DFT results

crystal  symmetry  system  theory  remark  result
C54 TiSi2(001) with one adsorbed N atom per cell  -  157 Å² surface cell, with a the shortest axis and c the longest  r²SCAN  not checked against measurements; the bare face reconstructs in this cell  fraction of reflected electrons that keep their in-plane wavevector 0.68; fraction of electrons reflected into another band 0.30
N dangling bond (backed by three Ga) with added H near the interface of Al2SiO5 on GaN(0001)  -  1.2 Å into the GaN from interface 2, the N face, (000-1), of GaN against Al2SiO5  TASK  one site in one model; one charge is only metastable; a lower structure may be missing; the same calculation in HSE06 missed its lab check  transition level above valence band of GaN (+2/+1) -0.69 eV
Si–Si bond rupture in aqueous medium with HF as the etching species (silicon represented by the cluster SiH(OH)₂–SiH₃)  -  3 further explicit waters, etchant at 1 mol/L, associative path  ωB97M-V/SMD//B3LYP-D4  this method missed its lab check  Gibbs energy of the reactant complex relative to the separated reactants (25 °C) 21.3 kJ/mol; Gibbs energy of the first transition state relative to the separated reactants (Si-F forms and H transfer, 25 °C) 50.6 kJ/mol; Gibbs energy of the intermediate relative to the separated reactants (adduct, 25 °C) 45.6 kJ/mol; Gibbs energy of the second transition state relative to the separated reactants (Si-Si breaks and 3 H transfers, 25 °C) 68.4 kJ/mol; Gibbs energy of the product complex relative to the separated reactants (25 °C) -120.9 kJ/mol
TiSi  Pnma  0.2 at.% excess Si  RPBE + dilute-defect thermodynamics  the same calculation in r2SCAN missed its lab check on diffusion in compounds; a lower path may exist  effective activation energy at 300 °C of diffusion by the Si antisite-vacancy pair, formation plus migration (along a) 3.36 eV; effective activation energy at 300 °C of diffusion by the Ti antisite-vacancy pair, formation plus migration (along a) 12.14 eV
AlH3(N(CH3)3) adsorbed on Al-terminated RuAl(100) precovered with 14.9 Al per nm²  -  1.07 nm² cell  rev-vdW-DF2  this method missed its lab check on clean surfaces; a bond is so stretched that an adsorbate may be little more than its pieces; an adsorbed state may be short-lived; the layer is metastable  adsorption energy (negative if bound) -1.06 eV; change in adsorption energy from the clean surface (positive if weaker) 1.05 eV
quartz (SiO₂)  P3₂21  migration of the Pd interstitial, path: the lowest for long-range travel along one line, charge 0  GGA-PBEsol  a rival form or path lies close; not checked against measurements  migration volume (positive if pressure raises the barrier) 3.7 Å³; slope of the migration barrier with tensile biaxial strain in the (001) plane -13 meV/%; slope of the migration barrier with tensile strain under uniaxial stress along [100] (minimum over orientations) -25 meV/%; slope of the migration barrier with tensile strain under uniaxial stress along [100] (maximum over orientations) 4 meV/%
Si  -  complex of a substitutional Pt dopant and a substitutional Sn dopant, net spin 0 μB at charge +2 and 1 μB at charge +1  HISS  this method missed its lab check  transition level above valence band (+2/+1) 0.09 eV; transition level below conduction band (+2/+1) 1.33 eV
conversion of one MoO₂I₂(g) with 2 SiH₄(g) to Mo(s), releasing 2 SiO(g), 3 H₂(g) and 2 HI(g)  -  -  CCSD(T) with measured sublimation enthalpies  -  reaction enthalpy at 298 K 1.99 eV
beta-Si₃N₄  -  Fe substitutional on Si, charge -2, spin 2, about Cs symmetry, nucleus: Si with 4 N at 1.65 to 1.76 Å, 3.02 Å from the atom with the most spin, mean of 2 alike  r2SCAN on HSE06 geometries  -  net spin on the atom (in its Voronoi cell) 0.006 electrons
gas-phase reaction AsBr3 + NH3 → AsBr2(NH2) + HBr  -  -  transition-state theory on ωB97M-V//PBE0-D3(BJ)  not checked against measurements; the saddle lies below the separated products; the barrier from the reactants' complex may be much higher  log10 of the rate per molecule in s⁻¹ under 100 Pa of the co-reactant (200 °C) -1.7; log10 of the rate per molecule in s⁻¹ under 100 Pa of the co-reactant (300 °C) -0.9; log10 of the rate per molecule in s⁻¹ under 100 Pa of the co-reactant (400 °C) -0.3
ZrN  Fm-3m  free-standing 0.62 nm diameter [111] nanowire, 20 atoms per repeat, as Zr10N10, 300 K, current along the wire  RPBE on rescaled r2SCAN geometries  not checked against measurements  ballistic conductance (Fermi level shifted by -0.2 eV) 0.749 G₀; ballistic conductance (Fermi level shifted by -0.1 eV) 0.855 G₀; ballistic conductance (Fermi level shifted by +0.1 eV) 1.19 G₀; ballistic conductance (Fermi level shifted by +0.2 eV) 1.57 G₀
reaction Mo((CH3)3CN)2(N(CH3)2)2(NH3)* → Mo((CH3)3CN)2(N(CH3)2)2* + NH3* on Mo/N-terminated β-Mo2N(001)  -  -  rev-vdW-DF2  -  Mo-N distance in the transition state (breaking bond) 3.44 Å; magnitude of the transition state's imaginary frequency (rigid slab) 92 cm-1; net Bader charge on the adsorbate in the transition state -1.42 e; zero-point correction to the forward barrier -0.08 eV
TiAl  P4/mmm  L10 structure, in tension along [001], other stresses relaxed  r²SCAN  this method missed its lab check; in r2SCAN an instability sets in before the peak  ideal tensile strength (first peak of the true stress) 31.0 GPa; ratio of the ideal strength to the Young's modulus 0.238
clean (101̄0)-oriented GaN surface  -  reaction Si (adatom) + Ga (top layer) → Si (top layer) + Ga (adatom) (incorporation of an adatom), 1.32 nm² cell  r2SCAN+rVV10  -  Bader charge of the Si atom (as an adatom) 1.09 e; Bader charge of the Si atom (in the top layer) 1.93 e
w-AlN:Y with Y at 16.7% of cation sites  -  (0001) film at +2% biaxial strain, one quasi-random Al40Y8N48 cell, uniform polarization reversal through the layered hexagonal structure  LDA  -  spontaneous polarization (half the charge switched along c) 109.3 μC/cm²
θ-TaN  -  complex of an In substitutional on Ta and a Ta vacancy, in the lowest form on its migration path  GGA-PBEsol  a rival form or path lies close; not checked against measurements  lowest principal value of the elastic dipole (positive if it expands the crystal) -12.4 eV; middle principal value of the elastic dipole (positive if it expands the crystal) 5.0 eV; highest principal value of the elastic dipole (positive if it expands the crystal) 7.1 eV